When cyclo[CH(SiH3)CHCHCHCH] adsorbed on Si-terminated CoSi2(111) is calculated with rev-vdW-DF2 (remark: this method missed its lab check on binding energies), the ΔG_ads (harmonic approximation, 200 °C, 10 Pa) is 0.61 eV, the ΔG_ads (harmonic approximation, 300 °C, 10 Pa) is 0.89 eV and the ΔG_ads (harmonic approximation, 400 °C, 10 Pa) is 1.17 eV.
We ran r2SCAN with HSE06 band edges on interstitial Mg in wurtzite AlN (P63mc) (with the pure elements as reservoirs) (remark: a lower state may be missing; not checked against measurements) and found that its defect formation energy E^f for a mid-gap Fermi level is 4.57 eV and its equilibrium charge state for a mid-gap Fermi level is 2 e.
We ran r2SCAN+rVV10 on the etch step (*Si)2(*SiCl)Si• + IF5(g) → (*Si)2(*SiCl)SiF + IF4(g) (the dangling bond taking F from IF5) on Si(100)(2×1)-Cl, one Cl atop each dimer atom (A = 1.18 nm² per surface cell) (remark: not checked against measurements; its electronic state is in doubt) and found that its reaction energy with products still adsorbed, relative to the separated reactants is -2.07 eV and its energy to desorb the gaseous product is 0.36 eV.
We ran CCSD(T)//ωB97X-D3(BJ) on the gas-phase dissociative electron attachment e⁻ + ZnH(NMe2) → Zn(NMe2)⁻ + H (remark: not checked against measurements) and found that its thermochemical threshold at 0 K is 2.10 eV.
When gaseous POF (name: fluorooxophosphorus) is calculated with binary-encounter-Bethe (BEB) theory on Hartree-Fock orbitals with an ωB97M-V threshold (remark: not checked against measurements), the maximum total electron-impact ionization cross section is 4.80 Å² and the electron energy at the peak of the ionisation cross section is 96 eV.
We ran HSE06 (partly with r2SCAN force constants) + T-matrix and Boltzmann transport on Ta on the Ga site in α-gallia (q = +2, defect density 1×10²⁰ cm⁻³, without phonon-carrier scattering, orientational average) (remark: the same calculation in r2SCAN missed its lab check on dopants that give free carriers; the defect's scattering is probably a little low) and found that its κ_L (300 K, defect IFC perturbation only) is 13.4 W/(m·K).
When a Cl atom (bonded to Hf) of intact adsorbed HfCl4 on clean monoclinic HfO2(-111) surface (coverage 0.76 × 10¹⁴ cm⁻²) is calculated with r2SCAN ΔSCF on r2SCAN+rVV10 geometries (remark: not checked against measurements; partly dissociated, with a bond stretched by over 18%), the Cl 2p3/2 XPS chemical shift referenced to the Cl atom bonded to Hf in the free HfCl4 molecule is -2.33 eV, the ΔBE_initial(Cl 2p3/2) vs. Cl bonded to Hf in HfCl4(g) is -1.24 eV and the screening contribution to the Cl 2p3/2 binding energy shift with respect to Cl bound to Hf in gaseous HfCl4 is -1.09 eV.
When a Ga atom (bonded to 4 O at 1.84 to 1.85 Å) (the higher in coupling of 2 such) in amorphous phase of InGaZnO4 (270 K/ps quench) (no defects, quench #6) is calculated with r2SCAN meta-GGA (remark: such values missed their lab check; a learned potential made the glass), the ⁷¹Ga quadrupolar coupling constant C_Q is 18.9 MHz and the electric field gradient asymmetry parameter is 0.49.
When LaPd2Ga (Pnma) (r2SCAN structure, axes c < b < a) is calculated with r2SCAN with spin–orbit coupling, the resistivity–mean free path product for transport along a, constant-λ approximation is 29.0 ×10⁻¹⁶ Ω m², the ρ₀λ product along b (constant mean free path approximation) is 20.0 ×10⁻¹⁶ Ω m², the ρλ along the c axis at constant λ is 29.2 ×10⁻¹⁶ Ω m² and the ρλ (constant λ, from direction-averaged σ) is 25.3 ×10⁻¹⁶ Ω m².
We ran LAK on r2SCAN geometries on a Ga atom (bonded to 4 O at 1.77 to 1.88 Å) in amorphous In-Ga-Zn oxide (In:Ga:Zn = 2:3:1) (defect-free, quenched sample 1) (remark: such values missed their lab check; a learned potential made the glass) and found that its ⁷¹Ga quadrupolar coupling constant C_Q is -13.8 MHz.
When MoO2Cl2 adsorbed on a full inhibitor layer of trimethoxy(propyl)silane (bound by Si(nPr)(OMe)3 + H* → SiC5H13O2* + CH4O; 2.8 per nm²), less one molecule per cell, on amorphous SiO2 with 4.1 OH per nm² (1.45 nm² cell, gas at 10 Pa) is calculated with transition-state theory on r2SCAN+rVV10 (remark: not checked against measurements; one patch of a glass that a learned potential made; the slab has a lower form; with estimated vibrations), the log10 of the equilibrium fractional coverage by the intact molecule at 400 °C, ignoring reactions is -7.2.
When electron-impact ion-pair formation from gas-phase RuH3 giving rearranged RuH2⁺ and H⁻ is calculated with PBE0-D3(BJ)//ωB97X-D3(BJ) (remark: not checked against measurements), the thermochemical threshold at 0 K is 9.29 eV.